According to DFT (PBEsol), hexagonal Ta2P3 in P-6m2 (remark: without LO-TO splitting) has a top zone-centre optical mode of 533 cm^-1.
At the WC level, tetragonal Nb2LuYO8 in I-4 (remark: doubtful: the cell and its end members may not have kept one structure) shows an excess enthalpy over a mechanical mixture of I41/a YNbO4 and I41/a LuNbO4 of 0.956 meV/atom.
At the WC level, monoclinic Rb2SiF2Cl4 in C2/m shows a calculated smallest valence-to-conduction band gap at the same k-point of 4.578 eV.
According to rev-vdW-DF2, triclinic GaAlIn2Se6 in P1 has a reciprocal of the direction-averaged inverse hole effective mass of 0.350 mₑ.
At the optB86b-vdW+U level, trigonal Zn3Cd3S2Se4 in P3m1 shows an electron band mass of 0.10 mₑ.
At the hybrid DFT (HSE06) level, orthorhombic CaSbNO2 in Ima2 (on the lattice of SrSbNO2) shows a calculated smallest valence-to-conduction band gap at the same k-point of 1.796 eV.
At the PBEsol on HSE06 bands with spin–orbit coupling level, zinc-blende ZnS in F-43m (+1% biaxial strain in the (110) plane) shows an electron mobility averaged over all directions at 300 K of 420.8 cm²/(V s), an average in-plane electron mobility at 300 K (strain plane) of 427.1 cm²/(V s), an out-of-plane electron mobility at 300 K under in-plane strain of 408.2 cm²/(V s), a hole mobility μh at 300 K (averaged over directions) of 56.15 cm²/(V s), a mean mobility of holes parallel to the strained plane at 300 K of 32.75 cm²/(V s) and a hole drift mobility perpendicular to the plane of strain (T = 300 K) of 102.9 cm²/(V s). Experimentally, unstrained ZnS (zincblende, F-43m) has an electron mobility of 165 cm²/(V s) (300 K, intrinsic). Experimentally, unstrained ZnS (β, zincblende, F-43m) has a hole mobility of 10 cm²/(V s).
At the DFT (PBEsol) level, orthorhombic InAuRhY in Pmmm shows a volume of 19.1 Å^3/atom.
According to hybrid DFT (HSE06), K3AgAu2Cl6 in C2/m has a calculated energy gap of 4.99 eV.
According to OFR2, monoclinic Al2InScN4 in P2/m (-1% biaxial strain in the (001) plane) has a volume of 10.0 Å^3/atom.
At the DFT-LDA level, tetragonal In3AuAs2Te2 in P-4m2 (+4.5% shear strain between [110] and [001]) shows a strain energy of 5.066 meV/atom and a shear stress component of 1.186 GPa.
At the DFT (PBEsol) level, trigonal Zn3Ag2 in P-3m1 shows a lowest optical phonon frequency at Γ (imaginary shown as negative) of 58.48 cm^-1.
At the optB88-vdW level, triclinic Al2CdZnBr8 in P1 shows a calculated smallest valence-to-conduction band gap at the same k-point of 2.881 eV.
According to hybrid DFT (HSE06), In3GaP3As in Cm (+1.2% biaxial strain in the (001) plane) has a volume of 25.3 Å^3/atom.
According to DFT (r2SCAN), triclinic Zn2HgBeMg2Te3S3 in P1 has an average distance between S and its 4 nearest neighbours of 2.412 Å.
According to DFT (r2SCAN), triclinic InNa3I5Cl in P1 has a formation energy of -1.33 eV per atom.
According to DFT (PBEsol), rhombohedral Zn3CdSe3Te in R3m (remark: doubtful) has a relative permittivity εr (electronic contribution, averaged over directions) of 8.162, a mean phonon thermal conductivity κph at a temperature of 300 K of 6.930 W m⁻¹ K⁻¹, a 300 K lattice thermal conductivity (LTC) transverse to the c axis of 7.026 W m⁻¹ K⁻¹, a lattice thermal conductivity κL along c at 300 K of 6.739 W m⁻¹ K⁻¹, an isotopically pure lattice thermal conductivity κ_pure at 300 K, averaged over x, y and z of 7.105 W m⁻¹ K⁻¹ and a zero-frequency electronic refractive index (directional average) of 2.857.
According to SOGGA, LuNi2Si2 in I4/mmm (-1% uniaxial strain along [100]) has a N(E) within ~0.2 eV of EF of 0.622 states/eV per atom, a strain energy of 0.858 meV/atom and an axial stress under uniaxial loading (tensile positive) of -1.865 GPa.
At the BEEF-vdW level, triclinic SiGeTe2I2 in P-1 shows a volume of 41.5 Å^3/atom.
According to PBEsol+D3(BJ), rhombohedral K2ClBr in R-3m has a calculated energy gap of 4.71 eV.
According to hybrid DFT (HSE06), trigonal SnSi5C6 in P3m1 (-2.4% biaxial strain in the (0001) plane, other dimensions held) has a calculated smallest valence-to-conduction band gap at the same k-point of 3.237 eV.
According to PBEsol+DMFT, orthorhombic Al9WMo2 in Fmmm has a largest paramagnetic-state d-shell local moment at long times of 0.252 Bohr magnetons, a max. d-shell μ_inst of 1.741 Bohr magnetons and a quasiparticle mass enhancement of 1.170.
At the hybrid DFT (HSE06) level, Ti3Rh in Fm-3m (remark: not the ground state) shows a spin polarization P close to the Fermi level of -43.60 %, a Hill shear modulus of 76.80 GPa, a VRH-averaged elastic modulus E of 197.9 GPa, an elastic modulus C11 of 288.4 GPa, an elastic modulus C12 of 90.01 GPa and an elastic modulus C44 of 64.67 GPa.
According to SCAN, tetragonal RhMoTiTa in P4mm has a formation energy of -0.51 eV per atom.